First-principles data

Q: What does DFT-PBEsol give for Y2Si (yttrium silicide) (space group R-3m)?
A: The mean density of states in a window of roughly ±0.2 eV centred on E_F is 1.216 states/eV per atom and the average v_F is 2.367 10⁵ m/s.

Task: estimate the revTPSS result for Cu3VS4 (copper vanadium sulfide) (space group P-43m).
Answer: mean density of states in a window of roughly ±0.2 eV centred on E_F 0.199 states/eV per atom

Task: estimate the DFT-PBEsol result for the V-Ru-Zn compound VRu2Zn (space group P4/mmm) (-0.5% [110] uniaxial strain).
Answer: mean density of states in a window of roughly ±0.2 eV centred on E_F 0.681 states/eV per atom, average v_F 3.529 10⁵ m/s, strain-induced change in total energy 0.283 meV per atom and uniaxial stress (tension positive) -1.454 GPa

Task: estimate the rVV10 result for 2H-tantalum disulfide ((0001) plane strained biaxially by +3%, remaining dimensions unchanged).
Answer: mean density of states in a window of roughly ±0.2 eV centred on E_F 0.935 states/eV per atom, strain-induced change in total energy 26.66 meV per atom and average in-plane stress (tensile positive) 6.753 GPa

Task: estimate the rev-vdW-DF2 result for the Au-Sn compound AuSn (space group P2_1/m).
Answer: mean density of states in a window of roughly ±0.2 eV centred on E_F 0.419 states/eV per atom and average v_F 9.863 10⁵ m/s

Task: estimate the DFT (r2SCAN) result for HfVTi2N4 (hafnium vanadium titanium nitride) (space group Pmmm).
Answer: mean density of states in a window of roughly ±0.2 eV centred on E_F 0.460 states/eV per atom

Task: estimate the rVV10 result for IrGe2 (iridium germanide) (space group P6/mmm).
Answer: mean density of states in a window of roughly ±0.2 eV centred on E_F 0.842 states/eV per atom

Task: estimate the r²SCAN-L result for the Sr-Rh-Zn-Al compound SrRhZnAl2 (space group I4mm).
Answer: mean density of states in a window of roughly ±0.2 eV centred on E_F 0.539 states/eV per atom

Q: What does BLYP give for HfCu4Au (space group F-43m) (on the lattice of HfNi4Au)?
A: The mean density of states in a window of roughly ±0.2 eV centred on E_F is 0.514 states/eV per atom.

Task: estimate the DFT-PBEsol result for Ta2NbVN4 (tantalum niobium vanadium nitride) (space group P4mm) (remark: not the ground state; doubtful).
Answer: mean density of states in a window of roughly ±0.2 eV centred on E_F 0.567 states/eV per atom, arithmetic mean of the Voigt and Reuss shear moduli 128.7 GPa, polycrystalline Young's modulus (Hill) 342.4 GPa, stiffness matrix element C11 562.1 GPa, stiffness matrix element C12 307.1 GPa and stiffness matrix element C13 184.8 GPa

Task: estimate the SOGGA11 result for the Hf-Ti-Zr-Pd compound HfTiZrPd (space group P4mm).
Answer: mean density of states in a window of roughly ±0.2 eV centred on E_F 1.005 states/eV per atom and average v_F 2.836 10⁵ m/s

Q: What does vdW-DF2 give for Ga2Al2N3P (space group P3m1)?
A: The mean density of states in a window of roughly ±0.2 eV centred on E_F is 0.053 states/eV per atom.

Task: estimate the SOGGA result for Sc2SbTe (space group R-3m) (with the lattice vectors of Sc2SbSe).
Answer: mean density of states in a window of roughly ±0.2 eV centred on E_F 0.432 states/eV per atom, average v_F 5.815 10⁵ m/s, unscreened plasma energy averaged over polarisation directions 4.813 eV, ω_p (basal plane) 4.869 eV, ω_p ∥ c 4.699 eV and direction-averaged resistivity scaling figure of merit (ρ_0λ) 14.49 10⁻¹⁶ Ω m²

Q: What does optB88-vdW give for Rh (space group P63/mmc) (+2% biaxial strain in the (0001) plane)?
A: The mean density of states in a window of roughly ±0.2 eV centred on E_F is 1.539 states/eV per atom and the average v_F is 3.971 10⁵ m/s.

Task: estimate the DFT (LDA) result for β-zirconium monosilicide (space group Cmcm) (+1.2% [010] uniaxial strain).
Answer: mean density of states in a window of roughly ±0.2 eV centred on E_F 0.293 states/eV per atom and average v_F 4.870 10⁵ m/s

Q: What does hybrid DFT (HSE06) give for the Ta-Pt compound TaPt (space group P4/mmm)?
A: The mean density of states in a window of roughly ±0.2 eV centred on E_F is 0.404 states/eV per atom and the average v_F is 7.869 10⁵ m/s.

Task: estimate the DFT (LDA) result for the La-Pd-Au-Zn compound LaPdAuZn (space group R3m).
Answer: mean density of states in a window of roughly ±0.2 eV centred on E_F 0.480 states/eV per atom and average v_F 5.770 10⁵ m/s

Task: estimate the r²SCAN+rVV10 result for VAl (space group Cm).
Answer: mean density of states in a window of roughly ±0.2 eV centred on E_F 0.715 states/eV per atom

Q: What does DFT-PBEsol give for the Hg-Hf-Ti compound HgHf2Ti (space group P4/mmm)?
A: The mean density of states in a window of roughly ±0.2 eV centred on E_F is 0.947 states/eV per atom and the average v_F is 2.804 10⁵ m/s.

Task: estimate the r²SCAN+D3(BJ) result for NbBSe (space group R-3m) (ε = +1.5% along [1-100], all other strain components zero).
Answer: mean density of states in a window of roughly ±0.2 eV centred on E_F 0.199 states/eV per atom, strain-induced change in total energy 2.967 meV per atom and uniaxial stress (tension positive) 4.087 GPa

Q: What does SCAN give for Cu3ZnN (space group Pm-3m)?
A: The mean density of states in a window of roughly ±0.2 eV centred on E_F is 0.403 states/eV per atom.

Task: estimate the HSE12 result for CrCu2Pd (space group P4/mmm).
Answer: mean density of states in a window of roughly ±0.2 eV centred on E_F 0.243 states/eV per atom, spin polarisation in the vicinity of the Fermi level 31.06 % and largest atomic spin magnetic moment 4.017 μB

Q: What does optB86b-vdW give for the Ni-Co compound NiCo5 (space group P2/m)?
A: The mean density of states in a window of roughly ±0.2 eV centred on E_F is 1.141 states/eV per atom, the spin polarisation in the vicinity of the Fermi level is -73.45 % and the largest atomic spin magnetic moment is 1.637 μB.

Task: estimate the DFT-PBEsol result for the Ga-Zn compound GaZn5 (space group P-3m1).
Answer: mean density of states in a window of roughly ±0.2 eV centred on E_F 0.263 states/eV per atom, unscreened plasma energy averaged over polarisation directions 10.92 eV, ω_p (basal plane) 11.42 eV, ω_p ∥ c 9.843 eV, direction-averaged resistivity scaling figure of merit (ρ_0λ) 6.330 10⁻¹⁶ Ω m² and ρλ figure of merit for basal-plane transport 5.870 10⁻¹⁶ Ω m²